single Ta adatom on a free-standing pristine 1T-ZrS2 monolayer, at the transition state for passing through by r2SCAN+rVV10 (remark: the spin state depends on the k-mesh) => Ta magnetic moment (Hirshfeld) 0.06 μ_B, total magnetization 1 μ_B
single Ta atom on S-deficient freestanding monolayer 1T-TiS2, with a closest pair of S atoms removed from the top and bottom surfaces, at its deepest site by r2SCAN+rVV10 (remark: the spin state depends on the k-mesh; a lower state that displaces an atom of the sheet isn't counted) => Ta magnetic moment (Hirshfeld) 0.02 μ_B, total magnetization 3 μ_B